1. 3C-SiC in F-43m: PBE+D3 formation energy -0.29 eV atom⁻¹ [experiment: formation enthalpy = -66.9 kJ/mol, or -0.347 eV/atom (cubic, 298 K)]
2. PbSnS3 in R3m, no. 160: r²SCAN+rVV10 formation energy -0.54 eV atom⁻¹
3. Ag4TiSe2S2 in P-421m: DFT-PBE (remark: doubtful: it includes the strain energy of another functional's geometry) formation energy -0.43 eV atom⁻¹
4. MnTi2S2Se2 in C2/m: SevenNet-0 (machine-learned potential) formation energy -1.10 eV atom⁻¹
5. BiAlPAs in Pmm2: revPBE formation energy -0.06 eV atom⁻¹
6. molybdenum mononitride in P63/mmc, no. 194: PET-OMAD-S (machine-learned potential) (remark: doubtful: it includes the strain energy of another functional's geometry) formation energy -0.61 eV atom⁻¹ [experiment: MoN (phase not stated): formation enthalpy = -17 kcal/mol]
7. GeBi2Se4 in R-3m, no. 166: rev-vdW-DF2 formation energy -0.09 eV atom⁻¹
8. Au2In3Sn in R-3m, no. 166, R-3m atomic arrangement with 50% mixed pairs: DFT-PBEsol formation energy -0.24 eV atom⁻¹
9. delafossite copper aluminum dioxide in R-3m, no. 166: DFT-PBEsol formation energy -2.12 eV atom⁻¹
10. PbSiC2 in P3m1: DFT-PBEsol formation energy 0.85 eV atom⁻¹
11. TiNiGeSi in Pm, no. 6: DFT-PBEsol formation energy -0.46 eV atom⁻¹
12. Ga3AlSb4 in R3m, no. 160: DFT-PBEsol formation energy -0.12 eV atom⁻¹